0.25 ML O(fcc)/Ir(111)-(2×2), surface Ir atom (bonded to 9 Ir, and to F of the adsorbate; 1.3 Å below the adsorbate-free surface's top heavy atom) beside intact adsorbed CF3, coverage 0.98 per nm² / r2SCAN+rVV10 (remark: a bond of the surface opens) / minimum bond distance r_min(Ir–Ir): 2.66 Å / d_max(Ir–Ir): 2.75 Å / Ir(surface)-F(adsorbate) bond distance: 2.34 Å